At the r2SCANh level, MgZnO2 (#156) (1 + 1 superlattice) shows a computed bandgap energy of 3.19 eV. In the lab, Mg0.5Zn0.5O (alloy) shows a band gap of 4.5 eV (film, metastable solid solution). At the GW (G₀W₀@HSE06) level, InAl3SbAs3 (P3m1) shows a computed bandgap energy of 1.43 eV. At the WC level, rocksalt magnesia shows a computed bandgap energy of 4.71 eV. Measurements on it find a band gap of 7.8 eV (rock-salt, approximate). According to r2SCAN+SOC, Cs3Ag2Cl2Br3 (#139) has a computed bandgap energy of 2.69 eV.